## amorphous In-Zn-O with In:Zn = 1:3, Zn atom (bonded to 4 O; 2.83 Å from the defect) at an O vacancy (charge +2; the missing O was bonded to 1 In and 2 Zn; nearest metals Zn at 2.2 Å, In at 2.2 Å, Zn at 2.2 Å, Zn at 2.5 Å and Zn at 2.8 Å)
DFT-r2SCAN results
remark: not checked against measurements; a learned potential made the glass; without the cell's charged background, about 0.2 eV higher per unit of positive charge; with the core hole its sign may differ
initial-state Zn 1s binding-energy shift (relative to its element's mean in the defect-free film): -0.32 eV
initial-state Zn 1s binding-energy shift (relative to the same atom without the defect): 0.06 eV

## amorphous In-Zn-O with In:Zn = 1:5, Zn atom (bonded to 4 O and 1 H; to 4 O without the defect; 1.76 Å from the defect) at interstitial H (charge -1; as H on metal; nearest metals Zn at 1.7 Å, Zn at 1.8 Å, Zn at 2.2 Å, Zn at 2.7 Å and Zn at 2.7 Å)
DFT-r2SCAN results
remark: not checked against measurements; a learned potential made the glass; usually not the lowest form at this charge; without the cell's charged background, about 0.2 eV higher per unit of positive charge; with the core hole its sign may differ
initial-state Zn 1s binding-energy shift (relative to its element's mean in the defect-free film): -0.28 eV
initial-state Zn 1s binding-energy shift (relative to the same atom without the defect): -0.22 eV